A Zr substitutional on Sn in ζ′-Au5Sn (1 out of 4) was studied in PET-OMat-S (machine-learned potential), where its substitutional energy equals -1.63 eV.
Sn substituting for P (site 2 of 2) in Al2NP (P3m1) (1 in 8) was studied in PBEsol (remark: doubtful), where its substitutional energy equals 2.62 eV.
A Bi substitutional on Ta in rhombohedral TaMoS4 (No. 160) (1 out of 4) was studied in PET-OMat-S (machine-learned potential) (remark: doubtful: it includes the strain energy of another functional's geometry), where its substitutional energy equals 5.46 eV.
Within r2SCAN, Bi substituting for P in EuAgP (P63/mmc) (1 in 8) is found to have a substitutional energy of 1.14 eV.
Si substituting for Ga (site 1 of 4) in In2Ga4As5Sb (Pm) (1 in 8) was studied in r2SCAN+rVV10 (remark: doubtful: it includes the strain energy of another functional's geometry), where its substitutional energy equals 1.43 eV.
Within HSE06, a Te substitutional on Mg in pyrite-type MgO2 (1 out of 16) is found to have a substitutional energy of 10.09 eV.
Within MACE-MPA-0 (machine-learned potential), an As substitutional on O (site 3 of 3) in tetragonal Sr2SnO4 (No. 138) (1 out of 16) is found to have a substitutional energy of 5.47 eV.
Within MACE-MPA-0 (machine-learned potential), an As substitutional on Ge (site 1 of 8) in trigonal SnGe8Si3 (No. 156) (1 out of 32) is found to have a substitutional energy of 0.02 eV.